First-principles data

Q: What does r2SCAN+rVV10 give for In₂Cd₃Se₆ (R3, #146)?
A: The bulk modulus is 34 GPa.

Q: What does r2SCAN+U give for the (001) surface of NiFe2O4 (P4122) (on: anion)?
A: The E_ads(H) on an anion is -2.33 eV.

Task: estimate the B3LYP result for Zn₁₅PbO₁₆ (Cm, #8).
Answer: magnetic moment 0.00 μB/atom

Q: What does DD-RSH-CAM with spin-orbit coupling give for NiAs-type BaO?
A: The computed band-gap energy is 4.93 eV.
Experimentally, BaO (rocksalt, Fm-3m) has a band gap of 4.0 eV.

Q: What does r2SCAN+rVV10 give for a Heusler Pd₂MgSb(210) slab?
A: The specific surface energy is 1.18 J m⁻².

Task: estimate the DFT (r2SCAN) result for the (100) surface of Ag2InBSe4 (I-4).
Answer: specific surface energy 0.53 J m⁻²

Task: estimate the r2SCAN with independent particles and HSE06's gap, at 589 nm result for Ca4MgO5 (I4) (gap: HSE06, wavelength: 589, thickness: 500).
Answer: sub-direct-gap refractive index n(589 nm) 1.83 and refractive-index anisotropy Δn at 589 nm (when below the direct energy gap) 0.002

Task: estimate the DFT (r2SCAN) result for Mo2RuB2 (P4/mbm).
Answer: ρ_calc 9.44 g/cc, ΔE vs. competing phases 92 meV per atom, atomization energy per atom 6.32 eV per atom and DOS(EF) 0.55 per eV per atom

Task: estimate the DFT (r2SCAN) result for Nb₂Sb₄O₁₁ (P1̄, #2).
Answer: modulus of rigidity 34 GPa and Young's modulus of elasticity 82 GPa

Task: estimate the r2SCAN+U+rVV10 result for rock-salt CaO (Fm-3m).
Answer: ρ_calc 3.41 g/cc
Experimentally, it has a density of 3.3 g/cm³ (298 K).

Task: estimate the r2SCAN+rVV10 result for Sb4As3 (R-3m).
Answer: modulus of rigidity 29 GPa and Young's modulus of elasticity 70 GPa

Q: What does r2SCAN+rVV10 give for In2SeS (Pmn21)?
A: The magnetic moment is 0.00 μB/atom.

Task: estimate the HSEsol result for In₈MnY₇Te₁₆ (R3̄m, #166).
Answer: magnetic moment 0.14 μB/atom

Task: estimate the r2SCANh result for NbSn₇Zn₈Cu₁₆S₃₂ (Cm, #8) (remark: the magnetic order is undecided).
Answer: magnetic moment 0.02 μB/atom

Task: estimate the hybrid DFT (HSE06) result for Mg₃TeSe₂ (Cc, #9).
Answer: computed minimum direct band gap 3.26 eV and computed SOC-corrected band gap 3.09 eV

Q: What does r2SCAN+rVV10 give for L21 ZnCo₂Ge?
A: The bulk modulus is 195 GPa.

Q: What does DFT (r2SCAN) give for Heusler Pd₂LiGe (Fm3̄m, #225)?
A: The bulk modulus is 135 GPa.

Task: estimate the DFT (r2SCAN) result for a Mo₅Ta₂(101̄0) slab (R3̄m, #166).
Answer: specific surface energy 3.24 J m⁻²

Task: estimate the DFT (r2SCAN) result for an Y₃Sb₂Se(010) slab (Immm, #71) (remark: on (010), N next to Y, H to Sb and Y).
Answer: NH₃ dissociation barrier relative to the adsorbed molecule at the r2SCAN level 1.65 eV, NH₃ dissociation barrier starting from the gas-phase molecule at the r2SCAN level 0.61 eV and TS energy for NH₃ bond scission calculated with the r2SCAN meta-GGA 0.613 eV

Task: estimate the DFT (r2SCAN) result for Pt₃TmSi₂ (Imma, #74) (remark: 4f levels left out).
Answer: computed band-gap energy 0.00 eV

Q: What does r2SCAN+rVV10 give for a ZnCu₂SiTeS₃(010) slab (P1, #1)?
A: The specific surface energy is 0.58 J m⁻².

Q: What does DFT-PBEsol give for Pr3Ni6Si2 (Im-3m)?
A: The bulk modulus is 114 GPa.

Task: estimate the DFT (r2SCAN) result for an Al₅Ni₂La(103) slab (Immm, #71) (spin polarization neglected).
Answer: specific surface energy 1.44 J m⁻²

Q: What does r2SCAN+rVV10 give for Bi₂ZnTi₄ (I4/mcm, #140)?
A: The V/N is 19.9 A^3/atom.

Q: What does the study of adsorption in BEEF-vdW (on RPBE's structures) give for the (101) surface of SrMoO3 (Imma)?
A: The BEEF-vdW ensemble spread of the O* binding energy is 0.25 eV.

Task: estimate the r2SCAN+rVV10 result for Sn₂MnTe₄ (R3̄m, #166).
Answer: ρ_calc 6.38 g/cc, ΔE vs. competing phases -1 meV per atom, atomization energy per atom 3.25 eV per atom and DOS(EF) 0.31 per eV per atom

Q: What does RPBE give for a Sn₃Zr₅O(101̄0) slab (P6₃/mcm, #193) (slab: large)?
A: The Ead of H using RPBE is -0.97 eV.

Q: What does DFT (r2SCAN) give for a Ni₆LiSi₄(202̄1) slab (P6̄m2, #187) (remark: on the NiSi side of (20−21), O next to Li and Si, H to Ni)?
A: The EFS(H₂O dissociation, adjacent fragments, r²SCAN) is -1.34 eV.

Q: What does DFT (r2SCAN) give for Cu8Ti15SiO40 (P1)?
A: The maximum local magnetic moment is 0.66 Bohr magnetons, the saturation magnetic polarisation Js is 0.00 T and the energy advantage of parallel spin alignment over the best alternative arrangement is -20 meV per magnetic atom.

Task: estimate the DFT (r2SCAN) result for a Mo₄VSi₃(310) slab (I4/mcm, #140).
Answer: specific surface energy 2.71 J m⁻²

Q: What does DFT (r2SCAN) give for Al₂Ir₃Ta (P3̄m1, #164)?
A: The E_f is -0.76 eV per atom.

Task: estimate the DFT (r2SCAN) result for Ca3Sn2O7 (Cmc21).
Answer: modulus of rigidity 71 GPa and Young's modulus of elasticity 183 GPa